DFT results

When the reaction [C5H7O2]* + RuCpEt(CO)2 → [C5H7O2]Ru(C5H5)Et(CO)* + CO (RuCpEt(CO)2 = dicarbonyl(cyclopentadienyl)(ethyl)ruthenium) at a full inhibitor layer of acetylacetone (enol) (bound by Hacac + NH2* → C5H7O2* + NH3; 3.4 per nm²), less one molecule per cell, on amorphous Si3N4 with 4.3 NH2 and 4.3 NH per nm² (1.16 nm² cell, gas at 10 Pa) is calculated with transition-state theory on ωB97M-V//r²SCAN+rVV10 (remark: not checked against measurements; an unconfirmed saddle; its edge-sharing tetrahedra may be unusually reactive; one patch of a glass that a learned potential made; the slab has a lower form; with estimated vibrations), the log10 of the rate constant from the adsorbed state in s⁻¹ at 250 °C is -10.6.
We ran transition-state theory on HSE06-D3(BJ)//r²SCAN+rVV10 on the reaction O-H* + Ru(cymene)(chd) → O-Ru(chd)(cymene·H)* (Ru(cymene)(chd) = (1,3-cyclohexadiene)(p-cymene)ruthenium) on methyl-terminated amorphous SiO2 with residual OH (2.8 Si-CH3 and 1.4 OH per nm²), a model of SiOCH (1.45 nm² slab cell, gas phase at 10 Pa) (remark: r2SCAN+rVV10 missed its lab check on sticking probabilities; a lower path may exist; one patch of a glass that a learned potential made; the slab may have a lower form; with estimated vibrations) and found that its log10 of the rate constant from the adsorbed state in s⁻¹ at 250 °C is -5.3.